Crystal, Functional, Remark, Separation energy [J m⁻²]
Σ27 (552)[1-10] symmetric tilt grain boundary in bcc Mo, RPBE, not checked against measurements, 3.64
the Σ29 (730)[001] symmetric tilt grain boundary in fcc Cu, RPBE, not checked against measurements, 1.93
asymmetric Σ3 [1-10] tilt boundary joining the (552) and (112) planes of two body-centred cubic tungsten grains, DFT-PBEsol, not checked against measurements, 5.40